Computed values

Within rev-vdW-DF2, the band of the rock of CH3 bonded to Si (mixed with the antisymmetric Si-C stretch of CH3 bonded to Si; the lower in wavenumber of 2 such; one mode per cell) at the reacting site after the step O-H* + SiMe3(OEt) → O-SiMe2(OEt)* + CH4 on amorphous SiO₂ surface with 4.1 OH groups per nm² (slab model with a cell area of 1.5 nm²) (remark: such values missed their lab check in r2SCAN+rVV10; one small patch, and a learned potential made the glass; the product may have lower forms) is found to have a harm. freq. of 674 cm-1.